First-principles data

## breithauptite (nickel antimonide), r2SCAN-optimized geometry
LAK + Boltzmann transport with a constant mean free path results
remark: the same calculation in r2SCAN missed its lab check; the mean Hall coefficient's sign depends on the scattering that is assumed
ordinary Hall coefficient for B ∥ a and ω_cτ ≪ 1 at 295 K (R_H < 0 for electrons): 0.930 ×10⁻¹⁰ m³/C
ordinary Hall coefficient R_0 in the low-field limit (T = 295 K, H ∥ c, negative for electrons): -0.820 ×10⁻¹⁰ m³/C
directionally averaged low-field Hall coefficient R_0 at T = 295 K: 0.346 ×10⁻¹⁰ m³/C

## TiRuSi [Ima2], r2SCAN structure, axes c < a < b
LAK + Boltzmann transport with a constant relaxation time results
remark: the same calculation in r2SCAN missed its lab check on Hall coefficients for a constant mean free path; a component's sign depends on the scattering that is assumed; so anisotropic that a polycrystal's value can lie far from the mean
ordinary Hall coefficient for B ∥ a and ω_cτ ≪ 1 at 295 K (R_H < 0 for electrons): -4.88 ×10⁻¹⁰ m³/C
initial slope dρ_H/dB of the ordinary Hall resistivity for B ∥ b at 295 K (negative if electron-like): 8.58 ×10⁻¹⁰ m³/C
ordinary Hall coefficient R_0 in the low-field limit (T = 295 K, H ∥ c, negative for electrons): -4.92 ×10⁻¹⁰ m³/C
directionally averaged low-field Hall coefficient R_0 at T = 295 K: -0.406 ×10⁻¹⁰ m³/C

## ordered Mg0.5Cd0.5Ag [Fm-3m, #225], r2SCAN-optimized geometry
r2SCAN with spin–orbit coupling + Boltzmann transport with a constant relaxation time results
remark: the same calculation in r2SCAN missed its lab check on Hall coefficients for a constant mean free path
weak-field ordinary Hall coefficient at 295 K: 0.191 ×10⁻¹⁰ m³/C

## Nb5Ge3B [P63/mcm], r2SCAN structure
LAK + Boltzmann transport with a constant relaxation time results
remark: the same calculation in r2SCAN missed its lab check on Hall coefficients for a constant mean free path; a component's sign depends on the scattering that is assumed
ordinary Hall coefficient for B ∥ a and ω_cτ ≪ 1 at 295 K (R_H < 0 for electrons): -5.38 ×10⁻¹⁰ m³/C
ordinary Hall coefficient R_0 in the low-field limit (T = 295 K, H ∥ c, negative for electrons): -0.809 ×10⁻¹⁰ m³/C
directionally averaged low-field Hall coefficient R_0 at T = 295 K: -3.86 ×10⁻¹⁰ m³/C

## Hf2Cd [I4/mmm, #139], r2SCAN-optimized geometry
r2SCAN with spin–orbit coupling + Boltzmann transport with a constant mean free path results
remark: the same calculation in r2SCAN missed its lab check; a component's sign depends on the scattering that is assumed
ordinary Hall coefficient for B ∥ a and ω_cτ ≪ 1 at 295 K (R_H < 0 for electrons): 9.24 ×10⁻¹⁰ m³/C
ordinary Hall coefficient R_0 in the low-field limit (T = 295 K, H ∥ c, negative for electrons): -3.07 ×10⁻¹⁰ m³/C
directionally averaged low-field Hall coefficient R_0 at T = 295 K: 5.13 ×10⁻¹⁰ m³/C

## Sr2Pb3 [P4/mbm, #127], r2SCAN-optimized geometry
LAK + Boltzmann transport with a constant mean free path results
remark: the same calculation in r2SCAN missed its lab check
ordinary Hall coefficient for B ∥ a and ω_cτ ≪ 1 at 295 K (R_H < 0 for electrons): 1.34 ×10⁻¹⁰ m³/C
ordinary Hall coefficient R_0 in the low-field limit (T = 295 K, H ∥ c, negative for electrons): 10.3 ×10⁻¹⁰ m³/C
directionally averaged low-field Hall coefficient R_0 at T = 295 K: 4.33 ×10⁻¹⁰ m³/C

## skutterudite nickel triphosphide, r2SCAN-optimized geometry
r2SCAN + Boltzmann transport with a constant relaxation time results
remark: this method missed its lab check on Hall coefficients for a constant mean free path
weak-field ordinary Hall coefficient at 295 K: 1.67 ×10⁻¹⁰ m³/C

## naldrettite (Pd2Sb), r2SCAN-optimized geometry with lattice parameters a < c < b
r2SCAN + Boltzmann transport with a constant relaxation time results
remark: this method missed its lab check on Hall coefficients for a constant mean free path; a component's sign depends on the scattering that is assumed
ordinary Hall coefficient for B ∥ a and ω_cτ ≪ 1 at 295 K (R_H < 0 for electrons): -13.2 ×10⁻¹⁰ m³/C
initial slope dρ_H/dB of the ordinary Hall resistivity for B ∥ b at 295 K (negative if electron-like): 1.99 ×10⁻¹⁰ m³/C
ordinary Hall coefficient R_0 in the low-field limit (T = 295 K, H ∥ c, negative for electrons): -4.12 ×10⁻¹⁰ m³/C
directionally averaged low-field Hall coefficient R_0 at T = 295 K: -5.10 ×10⁻¹⁰ m³/C

## Ti2Ga3 [P4/m, #83], r2SCAN-optimized geometry
r2SCAN + Boltzmann transport with a constant mean free path results
remark: this method missed its lab check; the mean Hall coefficient's sign depends on the scattering that is assumed
ordinary Hall coefficient for B ∥ a and ω_cτ ≪ 1 at 295 K (R_H < 0 for electrons): 2.80 ×10⁻¹⁰ m³/C
ordinary Hall coefficient R_0 in the low-field limit (T = 295 K, H ∥ c, negative for electrons): -1.01 ×10⁻¹⁰ m³/C
directionally averaged low-field Hall coefficient R_0 at T = 295 K: 1.53 ×10⁻¹⁰ m³/C

## Ti2CS [P63/mmc], r2SCAN structure
HSE06 + Boltzmann transport with a constant relaxation time results
remark: the same calculation in r2SCAN missed its lab check on Hall coefficients for a constant mean free path
ordinary Hall coefficient for B ∥ a and ω_cτ ≪ 1 at 295 K (R_H < 0 for electrons): -18.8 ×10⁻¹⁰ m³/C
ordinary Hall coefficient R_0 in the low-field limit (T = 295 K, H ∥ c, negative for electrons): -10.8 ×10⁻¹⁰ m³/C
directionally averaged low-field Hall coefficient R_0 at T = 295 K: -16.1 ×10⁻¹⁰ m³/C

## LuIrGe [Pnma, #62], r2SCAN-optimized geometry with lattice parameters b < a < c
HSE06 + Boltzmann transport with a constant relaxation time results
remark: the same calculation in r2SCAN missed its lab check on Hall coefficients for a constant mean free path; the mean Hall coefficient's sign depends on the scattering that is assumed
ordinary Hall coefficient for B ∥ a and ω_cτ ≪ 1 at 295 K (R_H < 0 for electrons): 20.6 ×10⁻¹⁰ m³/C
initial slope dρ_H/dB of the ordinary Hall resistivity for B ∥ b at 295 K (negative if electron-like): 12.1 ×10⁻¹⁰ m³/C
ordinary Hall coefficient R_0 in the low-field limit (T = 295 K, H ∥ c, negative for electrons): 0.339 ×10⁻¹⁰ m³/C
directionally averaged low-field Hall coefficient R_0 at T = 295 K: 11.0 ×10⁻¹⁰ m³/C

## thiospinel CuIr2S4 [Fd-3m], r2SCAN structure
r2SCAN with spin–orbit coupling + Boltzmann transport with a constant relaxation time results
remark: the same calculation in r2SCAN missed its lab check on Hall coefficients for a constant mean free path; the mean Hall coefficient's sign depends on the scattering that is assumed
weak-field ordinary Hall coefficient at 295 K: -2.43 ×10⁻¹⁰ m³/C

## NbPSe [Immm], r2SCAN structure, axes a < b < c
LAK + Boltzmann transport with a constant mean free path results
remark: the same calculation in r2SCAN missed its lab check; a component's sign depends on the scattering that is assumed; so anisotropic that a polycrystal's value can lie far from the mean
ordinary Hall coefficient for B ∥ a and ω_cτ ≪ 1 at 295 K (R_H < 0 for electrons): -2.21 ×10⁻¹⁰ m³/C
initial slope dρ_H/dB of the ordinary Hall resistivity for B ∥ b at 295 K (negative if electron-like): -11.4 ×10⁻¹⁰ m³/C
ordinary Hall coefficient R_0 in the low-field limit (T = 295 K, H ∥ c, negative for electrons): -4.90 ×10⁻¹⁰ m³/C
directionally averaged low-field Hall coefficient R_0 at T = 295 K: -6.16 ×10⁻¹⁰ m³/C

## ordered Mg0.625Hg0.375 [P6_3/mcm, #193], r2SCAN-optimized geometry
r2SCAN with spin–orbit coupling + Boltzmann transport with a constant mean free path results
remark: the same calculation in r2SCAN missed its lab check
ordinary Hall coefficient for B ∥ a and ω_cτ ≪ 1 at 295 K (R_H < 0 for electrons): 6.58 ×10⁻¹⁰ m³/C
ordinary Hall coefficient R_0 in the low-field limit (T = 295 K, H ∥ c, negative for electrons): 6.69 ×10⁻¹⁰ m³/C
directionally averaged low-field Hall coefficient R_0 at T = 295 K: 6.62 ×10⁻¹⁰ m³/C

## YZn12 [I4/mmm, #139], r2SCAN-optimized geometry
HSE06 + Boltzmann transport with a constant mean free path results
remark: the same calculation in r2SCAN missed its lab check; the mean Hall coefficient's sign depends on the scattering that is assumed
ordinary Hall coefficient for B ∥ a and ω_cτ ≪ 1 at 295 K (R_H < 0 for electrons): -0.705 ×10⁻¹⁰ m³/C
ordinary Hall coefficient R_0 in the low-field limit (T = 295 K, H ∥ c, negative for electrons): 4.50 ×10⁻¹⁰ m³/C
directionally averaged low-field Hall coefficient R_0 at T = 295 K: 1.03 ×10⁻¹⁰ m³/C

## YRu2Si2 [I4/mmm, #139], r2SCAN-optimized geometry
r2SCAN + Boltzmann transport with a constant relaxation time results
remark: this method missed its lab check on Hall coefficients for a constant mean free path
ordinary Hall coefficient for B ∥ a and ω_cτ ≪ 1 at 295 K (R_H < 0 for electrons): 2.51 ×10⁻¹⁰ m³/C
ordinary Hall coefficient R_0 in the low-field limit (T = 295 K, H ∥ c, negative for electrons): 1.37 ×10⁻¹⁰ m³/C
directionally averaged low-field Hall coefficient R_0 at T = 295 K: 2.13 ×10⁻¹⁰ m³/C